CaFeO2Cl in C2/m, neutral calcium-on-iron antisite defect (CaFe), 30 atoms per supercell, pure elements as reference / r2SCAN+rVV10 (remark: not the ground state; doubtful: it includes the strain energy of another functional's geometry) / E_f: -2.36 eV
TaFe4Al3 in P4/mmm, neutral tantalum-on-aluminum antisite defect (TaAl) (next to 5 Al, 8 Fe and 1 Ta), 32 atoms per supercell, pure elements as reference / PBEsol / E_f: -0.16 eV
V3Co5 in Cmmm, neutral Co vacancy (site 1 of 3), 32-atom cell, V-rich / PBEsol / E_f: 1.73 eV
Hf3Au2CuAl3 in P31m, neutral aluminum-on-hafnium antisite defect (AlHf), 27 atoms per supercell, pure elements as reference / LDA (remark: doubtful: it includes the strain energy of another functional's geometry) / E_f: 0.93 eV
FeCo2PtN in P4/mmm, neutral H interstitial, 30-atom cell, from the pure elements / optPBE-vdW (remark: doubtful: it includes the strain energy of another functional's geometry) / E_f: 0.44 eV
Sc4PdCu2Ga in R-3m, neutral Cu-on-Pd antisite, 32-atom cell, from the pure elements / HSE06 (remark: doubtful: it includes the strain energy of another functional's geometry) / E_f: 1.62 eV
MoPd9Ag2 in P4/mmm, neutral palladium vacancy (VPd) (site 1 of 4), 24 atoms per supercell, pure elements as reference / PBEsol / E_f: 1.86 eV
Ta2V3Ni in R-3m, neutral V vacancy, 24-atom cell, from the pure elements / PBEsol / E_f: 2.48 eV
Mg2Sc3GaO8 in Cm, neutral gallium-on-scandium antisite defect (GaSc) (site 1 of 3), 28 atoms per supercell, pure elements as reference / SG4 (remark: doubtful: it includes the strain energy of another functional's geometry) / E_f: 4.93 eV
TaNb7AsP7 in P2, neutral niobium vacancy (VNb) (site 1 of 5), 32 atoms per supercell, pure elements as reference / PBEsol / E_f: 4.87 eV
Cu2GeSeTe2 in Cmc21, neutral tellurium vacancy (VTe), 36 atoms per supercell, pure elements as reference / r2SCAN+SOC (remark: doubtful: it includes the strain energy of another functional's geometry) / E_f: 1.33 eV
Si in P2221, neutral Si vacancy (site 5 of 7), 72-atom cell, from the pure elements / PBEsol / E_f: 3.35 eV
lead metasilicate in P2/c, neutral lead vacancy (VPb) (site 3 of 3), 60 atoms per supercell, pure elements as reference / HSE06 (remark: doubtful: it includes the strain energy of another functional's geometry) / E_f: 5.10 eV
Nb5WCN5 in Cm, neutral nitrogen vacancy (VN) (site 5 of 5), 36 atoms per supercell, pure elements as reference / HSE06 (remark: doubtful: it includes the strain energy of another functional's geometry) / E_f: 2.80 eV
Sr2Au3Zn4Sn in P-4m2, neutral zinc vacancy (VZn) (site 2 of 3), 30 atoms per supercell, pure elements as reference / r²SCAN / E_f: 0.81 eV
RhCuAl2 in Fm-3m, neutral Al vacancy, 32-atom cell, from the pure elements / HSE06 (remark: doubtful: it includes the strain energy of another functional's geometry) / E_f: 1.90 eV
Ni4CuIn in F-43m, neutral In-on-Ni antisite, 24-atom cell, from the pure elements / PBEsol (remark: not the ground state; doubtful) / E_f: 1.03 eV
In4PAs2Sb in P-42m, neutral indium-on-phosphorus antisite defect (InP), 32 atoms per supercell, pure elements as reference / r2SCAN+SOC (remark: doubtful: it includes the strain energy of another functional's geometry) / E_f: 1.95 eV
Ti2TaNbC2 in P3m1, neutral C vacancy (next to 3 Nb and 3 Ta), 48-atom cell, from the pure elements / r2SCAN+SOC (remark: doubtful: it includes the strain energy of another functional's geometry) / E_f: 2.83 eV
CoNiW2P4 in P-3m1, neutral W vacancy, 32-atom cell, from the pure elements / SevenNet-l3i5 (machine-learned potential) / E_f: 1.87 eV
nordenskiöldine (CaB2SnO6), neutral boron vacancy (VB), 40 atoms per supercell, pure elements as reference / r²SCAN / E_f: 11.02 eV
La2Te5 in Cmcm, neutral native lanthanum interstitial (La_i), supercell of 28 atoms, under lanthanum-rich conditions / PET-OMAD-S (machine-learned potential) (remark: doubtful: it includes the strain energy of another functional's geometry) / E_f: 0.07 eV
La3CuAl3Si2 in P31m, neutral native copper interstitial (Cu_i), 27 atoms per supercell, pure elements as reference / MS0 (remark: doubtful: it includes the strain energy of another functional's geometry) / E_f: 1.32 eV
CaNi8 in I4/mmm, neutral Ni vacancy (next to 1 Ca and 11 Ni), 27-atom cell, Ca-rich / r²SCAN / E_f: 0.98 eV
BaMg2S3 in Immm, neutral magnesium vacancy (VMg), 30 atoms per supercell, pure elements as reference / HSE06 (remark: doubtful: it includes the strain energy of another functional's geometry) / E_f: 6.19 eV
NbFeRh6 in P4/mmm, neutral rhodium vacancy (VRh) (site 2 of 2), 32 atoms per supercell, pure elements as reference / r²SCAN / E_f: 2.53 eV
gold in R-3m, neutral oxygen interstitial defect (O_i), 27 atoms per supercell, pure elements as reference / HSE06+D3(BJ) (remark: doubtful: it includes the strain energy of another functional's geometry) / E_f: 2.03 eV
MgBe2N2 in P-3m1, neutral N vacancy, 45-atom cell, from the pure elements / HSE06 (remark: doubtful: it includes the strain energy of another functional's geometry) / E_f: 6.38 eV
Cd3Zn3S4Te2 in P3m1, neutral tellurium-on-sulfur antisite defect (TeS) (site 2 of 4), 36 atoms per supercell, pure elements as reference / r²SCAN / E_f: 0.95 eV
Sc3PdGa5 in P31m, neutral native gallium interstitial (Ga_i), 27 atoms per supercell, pure elements as reference / r2SCAN+D3(BJ)-ATM / E_f: 3.36 eV
BaMg2Sb2 in C2/c, neutral Sb interstitial, 40-atom cell, from the pure elements / MACE-MPA-0 (machine-learned potential) / E_f: 1.10 eV
TiMnIr2Co2Al2 in P-4m2, neutral cobalt-on-titanium antisite defect (CoTi), 32 atoms per supercell, pure elements as reference / PBEsol / E_f: 2.52 eV